hybrid DFT (HSE06) gives Cr substituting for Ta in Ta2O5 in Pmmn (25% Cr) an a-axis length of 3.788 Å, a lattice parameter b of 12.51 Å, a lattice parameter c of 3.920 Å, a ⟨d⟩ from the doped site to its 6 NNs of 1.920 Å and an atomic volume change ΔΩ/Ω_0 of -3.595 %. DFT (PBEsol) predicts that the (10-10) surface of La3RuIn in P63/mmc (19.5 Å film) has a density of electronic states g(E) within roughly 0.2 eV on either side of the Fermi level of 0.805 states/eV per atom. hybrid DFT (HSE06) gives Pb incorporated on the In sublattice (4-fold site) in a sheet of In2ZnS4 (1-in-8 replacement) a computed largest energy gap near the Fermi level of 1.367 eV and a computed electronic gap between occupied and empty levels of 0.000 eV. hybrid DFT (HSE06) predicts that ordered Sn0.25Ge0.5Si0.25SeS in #3 has a formation enthalpy of -0.42 eV/atom. BEEF-vdW gives ZnPd2Ni4Mo in #115 a density of electronic states g(E) within roughly 0.4 eV on either side of the Fermi level of 0.809 states/eV per atom and a mixing energy relative to MoPd6Zn and MoNi6Zn in the P4/mmm structure of 38.60 meV/atom. AM05 gives the (100) surface of InPt2Sr2 in #15 (19.9 Å slab) a density of electronic states g(E) within roughly 0.2 eV on either side of the Fermi level of 0.472 states/eV per atom. optPBE-vdW gives the (11-20) surface of BaPt3 in R-3m (6.8 Å film) a density of electronic states g(E) within roughly 0.2 eV on either side of the Fermi level of 0.823 states/eV per atom. r²SCAN+rVV10 predicts that the (110) surface of Li2NaSb in #225 (7.2 Å slab) has a computed E_g of 0.78 eV. PET-MAD-S 1.6 (machine-learned potential) predicts that Pt8In in I4/mmm has a formation enthalpy of -0.18 eV/atom. r²SCAN+D3(BJ)-ATM predicts that the (010) surface of Li3TaO4 in C2/m (6.1 Å film) has a VBM depth below vacuum of 7.04 eV. HISS predicts that a (100) film of Ir2Mg2Sr (thickness ≈ 11 Å, indices referred to the ordered cell, Co substituted for the outermost Ir) has a magnetic moment per atom of 0.27 μB per atom. v2-sregTM gives W incorporated on the Pd sublattice in PdTa in #129 (with 12.5% tungsten) a density of electronic states g(E) within roughly 0.4 eV on either side of the Fermi level of 0.655 states/eV per atom.